Within r2SCAN, Cd2Si2AsP3 [C2] (remark: signs depend on the cell's orientation) is found to have a r32^el of -2.82 pm/V, a r43^el of -2.81 pm/V, a r12^el of 2.73 pm/V, a r61^el of 2.69 pm/V, a r41^el of -1.96 pm/V and a r52^el of -2.03 pm/V. BaBi2O6 [Fddd] was studied in HSE06, where its ε_inf equals 3.85, its refractive index (RI) equals 1.96, its double refraction equals 0.101, its sub-gap reflectivity R equals 0.105 and its optical polarizability equals 18.2 Å³ per formula unit. LiLa(CN2)2 [P21/m] was studied in r2SCAN, where its distance to the convex hull equals 0.0 meV atom⁻¹, its cohesive energy of the solid equals 5.86 eV/atom and its density equals 3.67 g/cm³. Within r2SCAN and r2SCAN+rVV10, SrSnS2 [P21/c] is found to have a highest polar longitudinal optical phonon frequency of 298 cm^-1. YAg3P2S8 [C2/c] was studied in r2SCAN, where its rms displacement of Ag along the a axis at 298 K equals 0.154 Å, its rms vibrational amplitude of Ag in the b direction at 298 K equals 0.176 Å, its root-mean-square displacement of silver along the c axis at 298 K equals 0.156 Å, its rms displacement of Y along the a axis at 298 K equals 0.118 Å, its rms vibrational amplitude of Y in the b direction at 298 K equals 0.112 Å and its root-mean-square displacement of yttrium along the c axis at 298 K equals 0.113 Å. Within HSE06, CoSb2S2O4F12 [P-1] is found to have an ε_inf of 2.19, a refractive index (RI) of 1.48, a double refraction of 0.058, a sub-gap reflectivity R of 0.037 and an optical polarizability of 20.7 Å³ per formula unit. LaMnSbO6 [P312] was studied in r2SCAN+U, where its distance to the convex hull equals 0.0 meV atom⁻¹, its density equals 5.74 g/cm³ and its DFT+SOC formation energy equals -2.438 eV/atom. Within r2SCAN, BaSr3Bi4O12 [P1] is found to have an energy of the nonpolar reference structure relative to the polar phase of 55.1 meV atom⁻¹.